Calculated properties

Crystal; Symmetry; System; Theory; Remark; Result
TaNbRu3; Cmcm; -; vdW-DF-cx; -; density of electronic states g(E) within roughly 0.4 eV on either side of the Fermi level 0.723 states/eV per atom
ZrTi2V3C6; C2/m; Mo substituting for Ti, 1 in 4; HSE06; -; density of electronic states g(E) within roughly 0.4 eV on either side of the Fermi level 0.325 states/eV per atom
TiZr2TaSe8; No. 12; -; MS-B86bl; -; density of electronic states g(E) within roughly 0.4 eV on either side of the Fermi level 0.344 states/eV per atom
Zr2Ni2Si3; No. 11; Hf on the Zr site (9-fold site), 1 out of 8; r2SCAN; -; density of electronic states g(E) within roughly 0.4 eV on either side of the Fermi level 0.426 states/eV per atom
Sc4Co3Zn; No. 123; Ag on the Zn site, 1 out of 4; r2SCAN+rVV10; -; "density of electronic states g(E) within roughly 0.4 eV on either side of the Fermi level 0.488 states/eV per atom; spin polarization near EF 16.74 %; largest local spin magnetic moment μ_spin 1.211 μ_B"
Zr5TiPt4Ni2; No. 6; -; PBEsol; -; density of electronic states g(E) within roughly 0.4 eV on either side of the Fermi level 0.792 states/eV per atom
Hf6NbC7; R-3m; neutral Hf vacancy (site 1 of 3), 42-atom cell; PBEsol; -; density of electronic states g(E) within roughly 0.4 eV on either side of the Fermi level 0.219 states/eV per atom
Nb3Au2; No. 139; Ru on the Au site, 1 out of 10; PBEsol; -; density of electronic states g(E) within roughly 0.4 eV on either side of the Fermi level 0.710 states/eV per atom
Y2GaTe; No. 15; Si on the Ga site, 1 out of 10; r2SCAN; -; density of electronic states g(E) within roughly 0.4 eV on either side of the Fermi level 0.531 states/eV per atom
Ti6TaAlC4; P-6m2; neutral Ti-on-Ta antisite, 48-atom cell; r2SCAN+D3(BJ)-ATM; -; density of electronic states g(E) within roughly 0.4 eV on either side of the Fermi level 0.442 states/eV per atom
La5Ag2Sn; I4/mcm; K substituting for La (12-fold site), 1 in 20; r2SCAN; -; density of electronic states g(E) within roughly 0.4 eV on either side of the Fermi level 1.152 states/eV per atom
ordered Sr0.125Ca0.875; No. 225; K on the Sr site, 1 out of 4; PBEsol; -; density of electronic states g(E) within roughly 0.4 eV on either side of the Fermi level 1.222 states/eV per atom
BaAuGa; P213; neutral Ga vacancy, 24-atom cell; PBEsol; -; density of electronic states g(E) within roughly 0.4 eV on either side of the Fermi level 0.567 states/eV per atom
Hf2Ta2Se7Te; Pm; neutral Ta interstitial, 24-atom cell; optB88-vdW; -; density of electronic states g(E) within roughly 0.4 eV on either side of the Fermi level 0.367 states/eV per atom
SrPdPO5; No. 15; -; r2SCAN+rVV10; doubtful: a missing or small moment may come from starting with too little spin, or none; density of electronic states g(E) within roughly 0.4 eV on either side of the Fermi level 0.440 states/eV per atom
Mg2TiPd9; No. 123; -; optPBE-vdW; -; density of electronic states g(E) within roughly 0.4 eV on either side of the Fermi level 0.860 states/eV per atom
NaCu4S4; No. 164; Cl on the S site (next to 3 Cu and 1 S), x_Cl = 25%; LDA; -; density of electronic states g(E) within roughly 0.4 eV on either side of the Fermi level 0.633 states/eV per atom
TaNi6Ga; No. 123; neutral antisite Ni on the Ga sublattice, 32-atom supercell; r2SCAN; -; "density of electronic states g(E) within roughly 0.4 eV on either side of the Fermi level 0.558 states/eV per atom; spin polarization near EF -18.99 %; total magnetic moment per cell 1.948 μ_B; largest local spin magnetic moment μ_spin 1.060 μ_B"
Ag4Cu5; No. 8; Pd on the Cu site (site 2 of 5), 1 out of 20; r2SCAN+rVV10; -; density of electronic states g(E) within roughly 0.4 eV on either side of the Fermi level 0.287 states/eV per atom
Ta4FeCu; No. 124; Al on the Fe site, 1 out of 4; MS-B86bl; -; density of electronic states g(E) within roughly 0.4 eV on either side of the Fermi level 0.977 states/eV per atom
ScPt2Ga7; No. 139; neutral antisite Sc on the Ga sublattice (10-fold site), 30-atom supercell; r2SCAN; -; density of electronic states g(E) within roughly 0.4 eV on either side of the Fermi level 0.267 states/eV per atom
ScGeSe; P4/nmm; Y substituting for Sc, 12.5% Y; LDA; doubtful; density of electronic states g(E) within roughly 0.4 eV on either side of the Fermi level 0.399 states/eV per atom
Ba3ScBi2O9; No. 164; -; HSE06; -; density of electronic states g(E) within roughly 0.4 eV on either side of the Fermi level 0.084 states/eV per atom
Zr2ZnN; P63/mmc; B substituting for N, 25% B; r2SCAN+SOC; -; density of electronic states g(E) within roughly 0.4 eV on either side of the Fermi level 0.574 states/eV per atom
CaLa2CBi; No. 123; -; HSE06; -; "density of electronic states g(E) within roughly 0.4 eV on either side of the Fermi level 0.390 states/eV per atom; Voigt–Reuss–Hill shear modulus 43.52 GPa; Young's modulus (Voigt–Reuss–Hill average) 105.4 GPa; stiffness matrix element C11 136.1 GPa; stiffness matrix element C12 22.29 GPa; stiffness matrix element C13 30.02 GPa"
C15 uranium dialuminide; -; Sc on the U site, 1 out of 8; LDA; -; "density of electronic states g(E) within roughly 0.4 eV on either side of the Fermi level 1.799 states/eV per atom; spin polarization near EF 35.27 %; total magnetic moment per cell 13.85 μ_B; largest local spin magnetic moment μ_spin 1.700 μ_B"
ScRhGe; P-62m; -; r2SCAN; -; density of electronic states g(E) within roughly 0.4 eV on either side of the Fermi level 0.398 states/eV per atom
Hf2Zn3Ga; Pmm2; Sn substituting for Zn (next to 2 Ga and 1 Zn), 1 in 18; r2SCAN; -; density of electronic states g(E) within roughly 0.4 eV on either side of the Fermi level 0.371 states/eV per atom
Pt5InGe; No. 123; -; r2SCAN; -; density of electronic states g(E) within roughly 0.4 eV on either side of the Fermi level 0.426 states/eV per atom
ZrAuCu4; No. 216; neutral antisite Cu on the Au sublattice, 24-atom supercell; HSE06; -; density of electronic states g(E) within roughly 0.4 eV on either side of the Fermi level 0.348 states/eV per atom
Ti4RuNi3; No. 123; Co on the Ni site (site 2 of 3), 1 out of 12; r2SCAN; doubtful: the cells may be in different spin or electronic states, so their differences needn't come from the stated change; density of electronic states g(E) within roughly 0.4 eV on either side of the Fermi level 0.997 states/eV per atom
Ca2RhPt3Sn4; No. 115; neutral Sn vacancy (site 1 of 3), 30-atom supercell; rev-vdW-DF2; -; density of electronic states g(E) within roughly 0.4 eV on either side of the Fermi level 0.533 states/eV per atom